According to BLYP, hexagonal YPb2 in P6/mmm, hexagonal has a mean Fermi velocity ⟨vF⟩ of 5.838 10⁵ m/s.